DFT results

At the r2SCAN+rVV10 level, the reaction O-H* + Ru(EtCp)2 → O-Ru(EtCp)* + EtCpH (Ru(EtCp)2 = bis(ethylcyclopentadienyl)ruthenium) at a full inhibitor layer of butanethiol (bound by BuSH + OH* → C4H9S* + H2O; 3.1 per nm²) on non-crystalline Ta2O5 with 4.7 surface OH groups per square nanometer (in-plane cell area 1.27 nm²) (remark: not checked against measurements; from a constrained structure, not a true saddle; one patch of a glass that a learned potential made; the slab has a lower form) shows a transition-state energy (relative to the separated reactants) of 0.67 eV, an activation barrier (from the adsorbed state) of 1.51 eV and a shift of the transition-state energy by the inhibitor (inhibited less uninhibited surface, each at its best site) of 0.53 eV. According to r2SCAN+rVV10, the reaction O-H* + HfCp(NMe2)3 → O-Hf(C5H5)(NMe2)2* + HNMe2 (HfCp(NMe2)3 = (cyclopentadienyl)tris(dimethylamido)hafnium) at a full inhibitor layer of pyrrole (bound by pyrrole + OH* → C4H4N* + H2O; 3.3 per nm²), less one molecule per cell, on non-crystalline HfO2 with 6.7 surface OH groups per square nanometer (in-plane cell area 1.19 nm²) (remark: not checked against measurements; an unconfirmed saddle; one patch of a glass that a learned potential made) has a transition-state energy (relative to the separated reactants) of 0.09 eV, an activation barrier (from the adsorbed state) of 1.47 eV and a shift of the transition-state energy by the inhibitor (inhibited less uninhibited surface, each at its best site) of 1.82 eV. At the optB88-vdW//r2SCAN+rVV10 level, the reaction HfCp(NMe2)3 → C11H22HfN3* + H* (by C-H scission; HfCp(NMe2)3 = (cyclopentadienyl)tris(dimethylamido)hafnium) at a full inhibitor layer of butyl(dimethylamino)dimethylsilane (bound by SiMe2(nBu)(NMe2) → SiC8H20N* + ½ H2; 2.0 per nm²), less one molecule per cell, on bare W(110) (1.48 nm² cell) (remark: not checked against measurements; the top may be a constrained point on the way into the layer) shows a transition-state energy (relative to the separated reactants) of -0.95 eV and a shift of the transition-state energy by the inhibitor (inhibited less uninhibited surface, each at its best site) of 1.57 eV. According to optB88-vdW//r2SCAN+rVV10, the reaction Ru(tmm)(CO)3 → Ru(tmm)(CO)2* + CO (Ru(tmm)(CO)3 = tricarbonyl(trimethylenemethane)ruthenium) at a full inhibitor layer of (3-aminopropyl)triethoxysilane (bound by APTES + H* → SiC7H18NO2* + C2H6O; 1.4 per nm²) on non-crystalline SiO2 with 4.1 surface OH groups per square nanometer (in-plane cell area 1.45 nm²) (remark: not checked against measurements; from a constrained structure, not a true saddle; one patch of a glass that a learned potential made; the slab has a lower form) has a transition-state energy (relative to the separated reactants) of 1.35 eV, an activation barrier (from the adsorbed state) of 2.17 eV and a shift of the transition-state energy by the inhibitor (inhibited less uninhibited surface, each at its best site) of 0.64 eV. According to r2SCAN+rVV10, the reaction Hf(MeCp)2Me(OMe) → Hf(MeCp)2(OMe)* + Me* (Hf(MeCp)2Me(OMe) = methoxo(methyl)bis(methylcyclopentadienyl)hafnium) at a full inhibitor layer of 3-hexyne (bound by hexyne → C6H9* + ½ H2; 3.2 per nm²) on bare Ru(0001) surface (in-plane cell area 1.57 nm²) (remark: not checked against measurements; an unconfirmed saddle) has a transition-state energy (relative to the separated reactants) of 1.69 eV, an activation barrier (from the adsorbed state) of 2.43 eV and a shift of the transition-state energy by the inhibitor (inhibited less uninhibited surface, each at its best site) of 3.40 eV. At the optB88-vdW//r2SCAN+rVV10 level, the reaction O-H* + HfCl4 → O-HfCl3* + HCl at a full inhibitor layer of aniline (bound by aniline + OH* → C6H6N* + H2O; 2.7 per nm²) on amorphous MoO3 with an OH density of 4.1 nm⁻², as a model of native Mo oxide (in-plane cell area 1.46 nm²) (remark: not checked against measurements; from a constrained structure, not a true saddle; one patch of a glass that a learned potential made) shows a transition-state energy (relative to the separated reactants) of -0.82 eV, an activation barrier (from the adsorbed state) of 0.47 eV and a shift of the transition-state energy by the inhibitor (inhibited less uninhibited surface, each at its best site) of -0.16 eV. According to PBE0-D3(BJ) on r2SCAN+rVV10 geometries, the reaction B-O + H2O → B-OH + H-O of one molecule with one B-O bond in B-doped silica glass with B/Si = 4/15 (simulated as Si30B8O72) (at a representative 1.36 Å B–O bond, attacked B coordinated by 3 O, leaving O by 1 B and 1 Si, B–O–Si angle 125°) (remark: barely checked against measurements; the glass is a bond-switching model; probably about 0.2 eV too low, to judge by coupled cluster on molecules) has a transition-state energy (relative to the free gas and the empty glass) of 0.72 eV and an activation barrier (from the molecule's lowest state beside the bond) of 1.09 eV. According to optB88-vdW//r2SCAN+rVV10, the reaction N-H* + Ru(dmpd)2 → N-Ru(dmpd)* + Hdmpd (Ru(dmpd)2 = bis(2,4-dimethylpentadienyl)ruthenium) at a full inhibitor layer of acetylacetone (enol) (bound by Hacac + NH2* → C5H7O2* + NH3; 3.4 per nm²) on amorphous Si3N4 with 4.3 NH2 and 4.3 NH per nm² (1.16 nm² cell) (remark: not checked against measurements; from a constrained structure, not a true saddle; its edge-sharing tetrahedra may be unusually reactive; one patch of a glass that a learned potential made; the slab has a lower form) has a transition-state energy (relative to the separated reactants) of 8.74 eV, an activation barrier (from the adsorbed state) of 9.65 eV and a shift of the transition-state energy by the inhibitor (inhibited less uninhibited surface, each at its best site) of 8.68 eV. According to rev-vdW-DF2//r2SCAN+rVV10, the reaction MoCl5 → MoCl4* + Cl* at a full inhibitor layer of ethanol (bound by EtOH + OH* → C2H5O* + H2O; 5.4 per nm²) on amorphous Al2O3 with 7.2 OH per nm² (1.11 nm² cell) (remark: not checked against measurements; one patch of a glass that a learned potential made; the slab has a lower form; the top may be a constrained point on the way into the layer) has a transition-state energy (relative to the separated reactants) of 0.46 eV and a shift of the transition-state energy by the inhibitor (inhibited less uninhibited surface, each at its best site) of 1.88 eV. At the rev-vdW-DF2//r2SCAN+rVV10 level, the reaction O-H* + MoCl5 → O-MoCl4* + HCl at a full inhibitor layer of 3-hexyne (bound by hexyne + H* → C6H11*; 2.7 per nm²), less one molecule per cell, on amorphous TiO2 with 4.1 OH per nm² (1.46 nm² cell) (remark: not checked against measurements; an unconfirmed saddle; its electronic state is in doubt; one patch of a glass that a learned potential made) shows a transition-state energy (relative to the separated reactants) of -0.08 eV, an activation barrier (from the adsorbed state) of 1.08 eV and a shift of the transition-state energy by the inhibitor (inhibited less uninhibited surface, each at its best site) of 0.63 eV. According to rev-vdW-DF2 on r2SCAN+rVV10 geometries, the reaction Si-H + H2 → Si-H + H2 of one molecule with one Si-H bond in hydrogenated amorphous silicon nitride (SiN:H) with 20% H (modelled as Si44N62H26) (lowest found in a search over such bonds) (remark: barely checked against measurements; the glass is a bond-switching model; probably about 0.2 eV too low, to judge by coupled cluster on molecules) has a transition-state energy (relative to the free gas and the empty glass) of 1.78 eV. At the rev-vdW-DF2//r2SCAN+rVV10 level, the reaction Ru(EtCp)(dmpd) → Ru(EtCp)* + dmpd* (Ru(EtCp)(dmpd) = (2,4-dimethylpentadienyl)(ethylcyclopentadienyl)ruthenium) at a full inhibitor layer of butanethiol (bound by BuSH → C4H9S* + ½ H2; 5.6 per nm²) on clean TiN(100) (in-plane cell area 1.78 nm²) (remark: not checked against measurements; a surface atom is drawn up, over an unknown barrier; its electronic state is in doubt; the inhibitors move aside, over an unknown barrier; the reference layer relaxed to a lower form; the top may be a constrained point on the way into the layer) shows a transition-state energy (relative to the separated reactants) of 8.18 eV and a shift of the transition-state energy by the inhibitor (inhibited less uninhibited surface, each at its best site) of 7.81 eV.